Computed values

tetragonal Ni$_2$LaGe$_2$ (space group I4/mmm), (100) facet, d$_{slab}$ = 8.3 Å
functional: PBEsol
surface formation energy: 1.41 J m-2

cubic In$_3$Lu (space group Pm-3m), (111) facet, d$_{slab}$ = 7.8 Å
functional: PBEsol
surface formation energy: 0.85 J m-2

rhombohedral Sn$_2$AuIrZr$_2$ (space group R3m), (11-20) facet, d$_{slab}$ = 11.3 Å
functional: PBEsol
surface formation energy: 1.87 J m-2

Sc2In (space group P63/mmc), (11-20) surface, 7.6 Å film
functional: PBE
surface formation energy: 1.14 J m-2

tetragonal CuLaSbO (space group P4/nmm), (100) facet, d$_{slab}$ = 6.1 Å
functional: PW91
surface formation energy: 0.81 J m-2

tetragonal FeMn (space group P4/mmm), (110) facet, d$_{slab}$ = 8.6 Å
functional: MEAM (force field)
surface formation energy: 1.94 J m-2

rhombohedral GaAlO$_3$ (space group R3c), (11-20) facet, d$_{slab}$ = 7.3 Å
functional: PBEsol+D3(BJ)
remark: doubtful: it includes the strain energy of another functional's geometry
surface formation energy: 2.36 J m-2

zinc-blende copper(I) chloride (space group F-43m), (110) facet, d$_{slab}$ = 9.4 Å
functional: PET-OMat-S+D3(BJ) (machine-learned potential)
surface formation energy: 0.22 J m-2

SnTe2 (space group Pa-3), (001) surface, 14.9 Å film
functional: LDA
remark: doubtful: it includes the strain energy of another functional's geometry
surface formation energy: 0.22 J m-2

orthorhombic Ti$_2$ZrN$_3$ (space group Immm), (010) facet, d$_{slab}$ = 4.4 Å
functional: PBE
surface formation energy: 1.28 J m-2

wurtzite magnesium telluride, (10-10) facet, d$_{slab}$ = 16.0 Å
functional: MACE-MPA-0 (machine-learned potential)
surface formation energy: 0.29 J m-2

MnFeGe2 (space group P21), (100) surface, 4.6 Å film
functional: LDA
remark: doubtful: it includes the strain energy of another functional's geometry
surface formation energy: 1.60 J m-2

CoNiB2 (space group Pmc21), (010) surface, 7.8 Å film
functional: LDA
remark: doubtful: it includes the strain energy of another functional's geometry
surface formation energy: 2.95 J m-2

TiWN (space group P3m1), (11-20) surface, 7.5 Å film
functional: PBE
surface formation energy: 2.68 J m-2

rhombohedral Cu$_3$AuOS (space group R3m), (11-20) facet, d$_{slab}$ = 13.1 Å
functional: optB88-vdW
remark: doubtful: it includes the strain energy of another functional's geometry
surface formation energy: 0.59 J m-2

CuPt-ordered In$_{0.5}$Ga$_{0.5}$Sb (space group R3m), (11-20) facet, d$_{slab}$ = 11.4 Å
functional: LDA
remark: doubtful: it includes the strain energy of another functional's geometry
surface formation energy: 0.57 J m-2

Heusler FeCo2In (space group Fm-3m), (110) surface, 4.2 Å film
functional: PBEsol
surface formation energy: 1.75 J m-2

rhombohedral ordered ZnS$_{0.6}$Se$_{0.4}$ (space group R3m), (11-20) facet, d$_{slab}$ = 3.9 Å
functional: PBE
surface formation energy: 0.25 J m-2

orthorhombic silver copper sulfide (AgCuS) (space group Pnma), (010) facet, d$_{slab}$ = 7.9 Å
functional: PBE
remark: doubtful: it includes the strain energy of another functional's geometry
surface formation energy: 0.22 J m-2

trigonal Pb$_2$SnSeTe$_2$ (space group P-3m1), (11-20) facet, d$_{slab}$ = 6.6 Å
functional: r2SCAN
surface formation energy: 0.50 J m-2

beta-lithium gallate, (100) facet, d$_{slab}$ = 13.5 Å
functional: MACE-MPA-0 (machine-learned potential)
surface formation energy: 1.21 J m-2

orthorhombic PtCoSi$_2$ (space group Pmc2$_1$), (010) facet, d$_{slab}$ = 17.7 Å
functional: PBEsol
surface formation energy: 2.36 J m-2

monoclinic ordered CGe$_{0.5}$Si$_{2.5}$ (space group Cm), (010) facet, d$_{slab}$ = 14.2 Å
functional: PBE
surface formation energy: 0.82 J m-2

rutile GeO2 (space group P42/mnm), (001) surface, 8.7 Å film
functional: PBE+D3(BJ)
remark: doubtful: it includes the strain energy of another functional's geometry
surface formation energy: 2.27 J m-2

AuCu3-type Pd$_3$Sc, (111) facet, d$_{slab}$ = 4.6 Å
functional: WC
remark: doubtful: it includes the strain energy of another functional's geometry
surface formation energy: 1.69 J m-2

tetragonal ordered Mg$_{0.75}$Zn$_{0.25}$O (space group I4/mmm), (100) facet, d$_{slab}$ = 8.5 Å
functional: MACE-MPA-0 (machine-learned potential)
surface formation energy: 0.73 J m-2

HfC (space group P63/mmc), (0001) surface, 11.6 Å film
functional: PBEsol
remark: doubtful: it includes the strain energy of another functional's geometry
surface formation energy: 1.91 J m-2
expt.: HfC (phase not stated): mean surface energy = 1.825 J/m² (1773 K, multiphase equilibrium)

rhombohedral HgMgSeTe (space group R3m), (11-20) facet, d$_{slab}$ = 11.1 Å
functional: PBE
remark: doubtful: it includes the strain energy of another functional's geometry
surface formation energy: 0.25 J m-2

orthorhombic Cd$_2$MgS$_3$ (space group Pmn2$_1$), (100) facet, d$_{slab}$ = 8.2 Å
functional: PBEsol
surface formation energy: 0.49 J m-2

half-Heusler NiMnSb (space group F-43m), (110) surface, 6.3 Å film
functional: PBEsol
remark: doubtful: it includes the strain energy of another functional's geometry
surface formation energy: 1.61 J m-2

trigonal indium oxide (In$_2$O$_3$) (space group P3$_1$21), (0001) facet, d$_{slab}$ = 7.4 Å
functional: MACE-MPA-0 (machine-learned potential)
surface formation energy: 1.16 J m-2

trigonal NiPt$_2$ (space group P-3m1), (0001) facet, d$_{slab}$ = 12.9 Å
functional: PBEsol
surface formation energy: 1.43 J m-2